Simulation summary

At the mBEEF level, a neutral native aluminum interstitial in Ga3AlN2As2 (Cm, No. 8) (32-atom cell) shows a density of states N(E) averaged over approximately EF ± 0.4 eV of 0.117 states/eV per atom.

At the r2SCAN+D3(BJ)-ATM level, In3AsSSe2 (Pmn2_1, No. 31) shows a direction-averaged hole mass mh (harmonic mean) of 1.171 m_e.

At the DFT-r2SCAN level, a (0 0 1)-oriented surface of NbPtSi (Pnma, No. 62) (7.4 Å film) shows an E_vac − EF of 4.5 eV.

According to DFT-r2SCAN, boron-site lead in zincblende boron nitride (1 in 27) has a net magnetic moment of the simulation cell (spin only) of 0.999 Bohr magnetons and a max. atomic spin moment ms of 0.152 Bohr magnetons.

At the DFT-PBEsol level, a neutral cobalt-on-nickel antisite (next to 4 Co and 8 Fe) in Fe6Co3PtNi2 (Imm2, No. 44) (36-atom cell, from the pure elements) shows an E_form of 0.2 eV.

At the DFT-PBEsol level, a (10-11)-oriented surface of FeRh4Si2 (R-3m, No. 166) (6.9 Å film) shows a total magnetic moment per atom of 0.6 μB per atom.

According to r2SCAN-L, Hf15PdN16 (Fmm2, No. 42) has a density of states N(E) averaged over approximately EF ± 0.4 eV of 0.286 states/eV per atom.

At the DFT-HSE06 level, phosphorus-site sulfur (site 2 of 4) in Ga5Al3N4P4 (Pm, No. 6) (1 in 8) shows a computed E_LUMO − E_HOMO of 0.000 eV.

At the PET-OMat-S (machine-learned potential) level, Fe2Co3Ge (P-3m1, No. 164) (remark: without LO-TO splitting) shows a maximum zone-center phonon frequency (no LO-TO splitting) of 254 1/cm.

At the DFT-PBEsol level, the (100) surface of VBiO3 (Pnma) (5.6 Å film) shows a density of states N(E) averaged over approximately EF ± 0.2 eV of 0.406 states/eV per atom, an electron spin polarization in an energy window around EF of 90.02 % and a max. atomic spin moment ms of 0.909 Bohr magnetons.

At the DFT-HSE06 level, silver-site lead in CsAgTeS3 (P2_1/c, No. 14) (1 in 4) (remark: doubtful: it includes the strain energy of another functional's geometry) shows a ΔE_sub of 1.1 eV.

At the DFT-PBEsol level, a (1 1 0)-oriented surface of Y3Cu2 (Cmmm, No. 65) (4.2 Å film) shows an E_vac − EF of 3.1 eV.